| Compound | Space group | System | Method | Remark | Result |
|---|---|---|---|---|---|
| hydrogenated amorphous silicon carbide (SiC:H) with 42% H (modelled as Si40C44H60) | - | reaction Si-CH3 + CH3OH → Si-OCH3 + CH4 of one molecule with one Si-CH3 bond, at one 1.89 Å bond picked for a low product, with the attacked Si bonded to 4 C, and the leaving C to 3 H and 1 Si at angles of 104°, 109° and 122° to the bond | rev-vdW-DF2 on r²SCAN+rVV10 geometries | not checked against measurements; the glass is a bond-switching model | pre-reaction complex (PRC) formation energy from the free gas molecule and the empty glass host -0.15 eV |
| missing O atom near the interface of amorphous ZrO2 with amorphous SiO2 | - | site in the amorphous ZrO2 film, 3.0 Å off interface 2, CN = 4 (Zr) | hybrid DFT (HSE06) | one site in one model; a metastable level; the glass itself may hold the carrier; this method missed its lab check | ε_vert(+1→0) − E_VBM(a-ZrO2) 5.28 eV; relaxation energy after the vertical transition from charge +1 to 0 0.89 eV; ε_vert(0→+1) − E_VBM(a-ZrO2) 3.37 eV; relaxation energy after the vertical transition from charge 0 to +1 1.02 eV; configuration coordinate displacement ΔQ for the +1/0 transition 3.4 amu^½ Å |
| α-aluminium oxide | - | P on the Al site (PAl), net charge -2, off-centre P in the optimised geometry | r²SCAN + T-matrix | not checked against measurements; the defect's scattering is probably a little low; a charged defect's resonance can depend on the cell's size | lowest-lying phonon scattering resonance frequency, phase-shift derived, sharp or broad 3.6 THz |
| thermal ALD of Rh on Rh(111) from [RhCl(CO)2]2, then NH3, then H2 | - | doses: 10 Pa for 2 s then 100 Pa for 10 s then 100 Pa for 10 s, with 5 s purges | a mean-field microkinetic model on optB88-vdW//rev-vdW-DF2 (worse than guessing on published processes) | this model missed its lab check; the model has no sink for the precursor's carbon, so any that stays limits growth; unlimited, CVD-like growth from an endless supply of gas | net number of Rh atoms deposited per unit area per cycle at 400 °C 170 atoms/nm² |
| GaN/SiO2 heterostructure formed on the polar surfaces of GaN | - | N atom (bonded to 1 Ge at 1.87 Å and 3 Ga at 1.97 to 2.02 Å; bonded to the added Ge; 1.4 Å into the GaN from the interface at the Ga face (0001) of GaN) at a Ga dangling bond (backed by three N) with Ge in place of the Ga (charge +1; spin moment 1 μB; 0.7 Å into the GaN from the interface at the Ga face (0001) of GaN) in a stack | hybrid DFT (HSE06) | one small model of the interface | ground-state intrinsic atomic orbital charge q_IAO of N -0.84 e |
| a free-standing (010) film of 6 cation layers cut from antipolar orthorhombic (Pbca) ZrO2 | - | indexed on a 10.1 × 5.3 × 5.1 Å cell, with 2 HF taken up on each face per 51 Å² cell | r²SCAN on r²SCAN+rVV10 geometries | not checked against measurements; the bare film is only metastable | adsorption energy per HF relative to the bare film (negative if favorable) -2.608 eV |
| clean (2×2)-reconstructed AlN(000-1) with aluminum adatoms | - | reaction Si2H6(g) → SiH3* + SiH3* (dissociative adsorption; SiH3 goes to the N rest atom and SiH3 to the Al adatom) at an adatom and the nearest rest atom (bare Al and bare N), in-plane supercell area 1.00 nm² | r²SCAN+rVV10 | not checked against measurements | reaction energy ΔE, separated reactants → product -3.22 eV |
| bare (110)-oriented tantalum surface | - | ordered monolayer of the alkyne C14H26 (R-C≡CH → RCC* + ½ H2, R = dodecyl), surface density 5.21 molecules per nm², 2 in each cell | BEEF-vdW on rev-vdW-DF2 geometries | not checked against measurements | ΔE_rxn per molecule (vs uncoated surface + gas, negative if favourable) -4.19 eV; work function of the bare surface 5.01 eV |
| clean rutile TiO2(110) surface | - | ligand transfer O* + BBr3 → O-BBr2* + Br*, which hands Br to a top Ti atom (originally bonded to 5 O), 1.15 nm² slab cell | r²SCAN+rVV10 | sensitive to the slab's thickness | product-state length of the new Br-Ti bond 2.37 Å; product-state length of the new B-O bond 1.32 Å |
| amorphous In-Ga-Zn oxide (In:Ga:Zn = 5:1:3) | - | Zn atom (bonded to 4 O; 3.15 Å from the defect) at an O vacancy holding one H (charge -1; as H on metal; the missing O was bonded to 1 In, 1 Ga and 1 Zn; nearest metals Zn at 1.5 Å, In at 2.1 Å, Ga at 2.5 Å, Zn at 3.3 Å and Zn at 3.4 Å) | LAK on r²SCAN geometries | such values missed their lab check; a learned potential made the glass; it may ionize in a larger cell; metals trap two of the electrons, and in HSE06 such forms are almost never as stable as charge +1 | ⁶⁷Zn NQCC (C_Q) 20.8 MHz |
| zinc-blende GaAs | F-43m | C on As's site next to a vacancy of As, net spin 0 μB at charge 0 and 1 μB at charge -1, in a metastable form at charge 0 | hybrid DFT (HSE06) | one charge is never the lowest (negative U); such values missed their lab check | structural relaxation energy of the q = 0 state from the atomic positions of the q = -1 state 0.38 eV; S_HR in charge state 0, from the geometry of charge state -1 32; energy of the effective phonon mode at charge 0, 1D configuration coordinate for the 0/-1 transition 12 meV; structural relaxation energy of the q = -1 state from the atomic positions of the q = 0 state 0.46 eV; S_HR in charge state -1, from the geometry of charge state 0 36; energy of the effective phonon mode at charge -1, 1D configuration coordinate for the 0/-1 transition 12 meV |
| Fe monomer on bare InP(110) | - | with any surface reaction taken into account | r²SCAN+rVV10 | this method missed its lab check; an atom lies within the surface; it reacts with the surface, and a lower structure may well be missing | adsorption energy relative to the isolated gas-phase atom (positive = exothermic) 3.70 eV |